DFT results

interstitial H in amorphous In-Ga-Zn oxide (In:Ga:Zn = 2:3:1), mean over 5 sites with 1 Ga + 1 Zn around the site, Fermi level at the conduction band minimum, against ½H2
functional: HSE
remark: a learned potential made the glass; not checked against measurements
E_form at charge -1 (only hydride sites included at charge -1): 1.04 eV

SiC [P63mc], double Shockley stacking fault (6,2) on (0001), 4H polytype, Zhdanov numbers counted towards the Si face, under 3% compressive strain along the plane's normal, counting the work against that constant stress
functional: PBEsol on r2SCAN geometries
remark: not checked against measurements
fault energy per unit area: 1.3 mJ/m²

amorphous In-Ga-Zn oxide (In:Ga:Zn = 4:1:1), In atom (bonded to 6 O; 3.64 Å from the defect) at an O vacancy holding two H (charge +2; as one H on metal and a hydroxyl; the missing O was bonded to 3 In and 1 Zn; nearest metals Zn at 1.9 Å, In at 2.1 Å, In at 2.2 Å, In at 2.4 Å and In at 3.6 Å)
functional: LAK on r2SCAN geometries
remark: such values missed their lab check, which had only other elements; a learned potential made the glass
¹¹⁵In quadrupolar coupling constant C_Q: 98 MHz

SiBr4 on Si-terminated TaSi2(10-12)
functional: r2SCAN+rVV10//rev-vdW-DF2
remark: the same calculation in rev-vdW-DF2 missed its lab check
adsorption energy ΔE_ads (exothermic negative): -0.53 eV
formation energy w.r.t. HBr(g) + SiH4(g) + H2(g): -3.66 eV

magnesium substituting for copper at the (211) twin boundary in θ-CuAl2, Γ = 1/0.74 atoms/nm²
functional: RPBE
remark: not checked against measurements; a lower, rearranged form isn't counted
energy change on moving the solute from a substitutional site in bulk CuAl2 to the most stable segregation site: -0.59 eV

solid SbI3, molecular crystal, space group R-3, 2 formula units per primitive cell
functional: r2SCAN-D4//rev-vdW-DF2
remark: the same calculation in rev-vdW-DF2 missed its lab check on differences between like compounds; the crystal's bond lengths may be wrong, to judge by measurements; the molecule's bonding changes as it leaves the crystal
ΔE_sub (static, no vibrations): 95.7 kJ/mol
heat of sublimation at 298 K: 90.9 kJ/mol
change in D4 dispersion energy on sublimation (static, gas minus crystal): 41.4 kJ/mol

reaction Co(iPr-amd)2* → Co(CH3CH(CH3)NC(CH2)NCH(CH3)CH3)(iPr-amd)* + H* on Si-terminated CoSi2(111), iPr-amd: N,N'-diisopropylacetamidinate
functional: harmonic transition-state theory on optB88-vdW//rev-vdW-DF2
remark: the same calculation in rev-vdW-DF2 missed its lab check on barriers
log10 kf(200 °C) in s⁻¹: 4.9
log10 kf(300 °C) in s⁻¹: 6.2
log10 kf(400 °C) in s⁻¹: 7.2
log10 of the site-normalized backward rate constant in s⁻¹ at unit coverages, 300 °C: 0.4
common logarithm of the reaction probability per molecule striking the surface from the gas at 300 °C: 0.0

clean W(110), reaction Hf(NMe2)4 → C8H23HfN4* + H* (by C-H scission; Hf(NMe2)4 = tetrakis(dimethylamido)hafnium) at a full inhibitor layer of diethyl sulfide (bound by Et2S → C2H5S* + C2H5*; 2.7 per nm²), in-plane cell area 1.48 nm², pressure of the gas 10 Pa
functional: transition-state theory on rev-vdW-DF2//r2SCAN+rVV10
remark: not checked against measurements; assumes that the H is carried off; the inhibitors move aside, over an unknown barrier; with estimated vibrations
log10 of the net turnover frequency in s⁻¹ at 150 °C, neglecting competing reactions: -16.3
log10 of the net turnover frequency in s⁻¹ at 250 °C, neglecting competing reactions: -14.5
log10 of the net turnover frequency in s⁻¹ at 350 °C, neglecting competing reactions: -13.2

ZnO, Ga atom occupying a Zn lattice site, q = +1, defect density 1×10²⁰ cm⁻³, without phonon-carrier scattering
functional: r2SCAN + T-matrix and Boltzmann transport
remark: this method missed its lab check on dopants that give free carriers; the longest shear waves are probably too slow
average phonon-defect scattering rate at 0.5 THz due to the mass difference only: 5.5e-05 ns⁻¹
average phonon-defect scattering rate at 1 THz due to the mass difference only: 0.00084 ns⁻¹

elementary step Al(CH3)3F* → Al(CH3)3* + F* on the Al-terminated (110) surface of γ-TiAl
functional: rev-vdW-DF2
remark: this method missed its lab check; the surface itself rearranges; DFT didn't follow the whole path; further bonds break past the saddle
activation barrier relative to the adsorbed reactant: 0.70 eV

aqueous cleavage of the In-O bond of In(OH)2(H2O)-OGa(OH)2(H2O) (a cluster model of an oxide of In, Ga, Zn or Sn, such as IGZO or ITO) by HF2⁻, 3 extra explicit H2O, [etchant] = 1 M, incoming ligand coordinates to the metal first
functional: B3LYP-D4/C-PCM
remark: this method missed its lab check; the metal has fewer neighbors than in many solids, so may react far more easily than its film; the metal may hold too few waters; ωB97M-V's barriers on metals are below measured ones; forms with a further bridge, which can be much lower, were left out
ΔG at 25 °C from the lower to the upper of the two points defining the ωB97M-V barrier: 39.5 kJ/mol

amorphous In-Zn-O with In:Zn = 1:1, O atom (bonded to 2 In and 2 Zn; 3.93 Å from the defect) at interstitial H (charge +1; as a hydroxyl; nearest metals Zn at 2.2 Å, Zn at 2.3 Å, In at 2.4 Å, Zn at 2.8 Å and In at 2.9 Å)
functional: r²SCAN
remark: such values missed their lab check; a learned potential made the glass
nuclear quadrupole coupling constant C_Q of ¹⁷O: 2.72 MHz
electric field gradient asymmetry parameter: 0.60